Computed values

formula  symmetry  case  functional  work function Φ [eV]
MgAg8In2(001) surface  C2/m  12.6-Å-thick slab  PBEsol  4.21